DFT results

S at the Σ13 (510)[001] symmetric tilt grain boundary in bcc Mo, 1.32 solute atoms per nm²; DFT (PBEsol) (remark: the same calculation in r2SCAN missed its lab check); segregation energy at the most favorable segregation site, referenced to the lowest-energy bulk Mo site (negative means segregation is favorable): -2.71 eV